Calculated properties

[r²SCAN] LaIr2/GaN (0001) Schottky junction: interface energy = 1.83 J/m²
[r²SCAN] Zr2Ni on O-terminated diamond(001): interface energy = -5.61 J/m²
[r²SCAN] MoP/6H-SiC (0001) Schottky junction: interface energy = 1.30 J/m²
[r²SCAN] PdH/c-BN (110) Schottky junction: interface energy = 1.25 J/m²
[r²SCAN] NiSi2/BeTe (110) Schottky junction: interface energy = 1.07 J/m²
[r²SCAN] ScZn/Si (001) Schottky junction: interface energy = -0.07 J/m²
[r²SCAN] WGe2/ZnO (000-1) Schottky junction: interface energy = 1.46 J/m²
[r²SCAN] CoSi2 on Si(001), with segregated N: interface energy = 0.98 J/m²
[r²SCAN] Gd/BP (001) Schottky junction: interface energy = -0.92 J/m²
[r²SCAN] Au on AlGaSb2(001): interface energy = -0.13 J/m²
[r²SCAN] Li/AlGaAs2 (110) Schottky junction: interface energy = -2.39 J/m²
[r²SCAN] ZrRu/3C-SiC (110) Schottky junction: interface energy = 1.75 J/m²
[r²SCAN] Y2In/GaN (10-10) Schottky junction: interface energy = -1.24 J/m²
[r²SCAN] TaSi2/Si (001) Schottky junction, with interfacial Er: interface energy = 1.29 J/m²
[r²SCAN] Zr on AlSb(001): interface energy = -0.32 J/m²
[r²SCAN] Cu on CdS(10-10): interface energy = 1.00 J/m²
[r²SCAN] Ru on AlN(000-1): interface energy = 2.92 J/m²
[r²SCAN] Rh2Si/Si (110) Schottky junction, with interfacial Y: interface energy = -0.47 J/m²
[r²SCAN] LaB6/AlN (000-1) Schottky junction: interface energy = 1.96 J/m²
[r²SCAN] CaSi on CdS(0001): interface energy = -1.11 J/m²
[r²SCAN] Nb2AlC/Si (111) Schottky junction: interface energy = 0.53 J/m²
[r²SCAN] TaPt2/Ge (111) Schottky junction: interface energy = 0.76 J/m²
[r²SCAN] Zn on AlGaN2(10-10): interface energy = 1.47 J/m²
[r²SCAN] ScB12 on N-terminated diamond(111): interface energy = 0.91 J/m²